Simulation summary

r²SCAN+rVV10 run on a free-standing (211) film of 5 cation layers cut from antipolar orthorhombic (Pbca) Hf0.5Zr0.5O2, indexed on a 10.0 × 5.2 × 5.1 Å cell, Hf and Zr in alternate planes, at +1.5% biaxial strain, bare (remark: not checked against measurements; it may have no barrier to the lower form; only metastable) finished: layer-averaged cation Bader charge (cation layer 1, numbered from the side with the higher vacuum level) = 2.64 e, layer-averaged cation Bader charge (cation layer 2, numbered from the side with the higher vacuum level) = 2.67 e, layer-averaged cation Bader charge (cation layer 3, numbered from the side with the higher vacuum level) = 2.68 e, layer-averaged cation Bader charge (cation layer 4, numbered from the side with the higher vacuum level) = 2.68 e, layer-averaged cation Bader charge (cation layer 5, numbered from the side with the higher vacuum level) = 2.64 e